When SrRhNiSb2(100) surface in P4/nmm (8.9 Å film) is calculated with PBEsol, the work function Φ is 3.9 eV.